1. Ta(N(CH₃)₂)(NH₃)* → Ta(NH₃)* + N(CH₃)₂* on the N-terminated ε-TaN(101̄1) surface: rev-vdW-DF2 d_TS(Ta-N), breaking bond 2.94 Å, ν‡ (magnitude of the imaginary frequency, fixed slab) 93 1/cm, net charge on the adsorbate at the saddle point (Bader partitioning) 0.59 e, ZPE correction to the forward barrier -0.02 eV
2. reaction Ta((CH3)3CN)(N(CH3)2)2* → Ta(N(CH3)2)2* + (CH3)3CN* on Al-terminated Al3Ta(110): rev-vdW-DF2 (remark: the saddle has no imaginary mode on a rigid slab) d_TS(Ta-N), breaking bond 3.11 Å, net charge on the adsorbate at the saddle point (Bader partitioning) -2.49 e, ZPE correction to the forward barrier -0.03 eV